Simulation summary

r2SCAN predicts that Sr substituting for Nb (6-fold site) in Nb3Si2 (space group P4/mbm) (1 in 18) has a substitution energy E_sub of 3.32 eV. HSE06 gives the (11-20) surface of Zr2BTe (space group P63/mmc) (9.0 Å film) (remark: doubtful: it includes the strain energy of another functional's geometry) a surface energy γ of 1.82 J m-2.